GGA-PBEsol gives the cesium thallium titanium bromide Cs₂TlTiBr₆ (No. 139) a cell length a of 7.985 Å and a lattice constant c of 11.28 Å. HSE predicts that the (110) surface of TiAu3Zn2 (P4/mmm) (8.6 Å film) (remark: doubtful) has a DOS spin polarization near E_F of -6.85 %. MS-PBEl predicts that the (1 1 0) surface plane of Ir-Co-Al compound IrCo₂Al (No. 123) (film thickness 9.2 Å) has a net magnetic moment μ of 0.9 μB per atom. mTASK predicts that the (0001) trigonal Na₃InCl₆ surface (No. 163) (film thickness 18.5 Å) has an electron affinity (EA) of 3.5 eV. PET-OMAD-S+D3(BJ) (machine-learned potential) predicts that In₃Ga₃SeTe₅ (No. 8) (remark: without LO-TO splitting) has a highest optical phonon frequency at Γ of 259 cm⁻¹. HISS gives the (0 1 0) Cs₂PbSbH surface (No. 11) (film thickness 7.0 Å) an electron affinity (EA) of 2.0 eV. AM05 gives a rhodium-on-tin substitution (Rh(Sn)) in L12 Pd₃Sn (No. 221) (on 1 of 8 sublattice sites) (remark: doubtful: it includes the strain energy of another functional's geometry) an energy of substitution of 3.1 eV. DD-PBE0+SOC gives neutral antisite tellurium on the selenium sublattice (Te(Se)) in Ag₂CdSiSeTe₃ (No. 8) (32-atom supercell) a calculated largest energy gap near the Fermi level of 0.749 eV and a calculated gap between the highest occupied and lowest unoccupied levels of 0.749 eV. r²SCAN predicts that the (10-10) surface plane of yttrium scandium sulfide YSc₂S₃ (No. 164) (film thickness 6.4 Å) has a DOS within ~0.2 eV of E_F of 0.735 states/eV per atom. r²SCAN predicts that the neutral copper self-interstitial (Cuᵢ) in Zr-Ni-Cu-Al compound Zr₃NiCu₂Al₃ (No. 157) (27-atom supercell) has a max. displacement of host atoms of 0.536 Å. optB88-vdW predicts that an aluminum-on-cadmium substitution (Al(Cd)) in sodium copper cadmium sulfide NaCuCdS₂ (No. 156) (on 1 of 9 sublattice sites) (remark: doubtful: it includes the strain energy of another functional's geometry) has an energy of substitution of -0.4 eV. r²SCAN predicts that the (0 1 0) ordered Ga₀.₅Al₀.₅As₀.₅Sb₀.₅ surface (No. 8) (film thickness 13.3 Å) has a work function Φ of 4.5 eV.